First-principles data

A Si atom (in a molecule with no bond to the surface; bonded to 4 O) of intact adsorbed Si(OEt)4 on amorphous SiO2 with 4.1 OH per nm² (coverage 0.69 per nm²) was studied in r²SCAN+rVV10 (remark: one small patch, and a learned potential made the glass; the surface is metastable, as it has a lower form), where its length of the shortest silicon–oxygen bond equals 1.61 Å, its length of the longest silicon–oxygen bond equals 1.64 Å and its vertical position with respect to the top non-H surface atom prior to adsorption equals 0.6 Å.